Calculated properties

formula & space group & theory & remark & mixing enthalpy with respect to P3m1 HgZnSeTe and P3m1 CdZnSeTe [meV per atom] \\
\hline
CdHg2Zn3Se3Te3 & P31m & PBE0 & doubtful: it includes the strain energy of another functional's geometry & 0.067 \\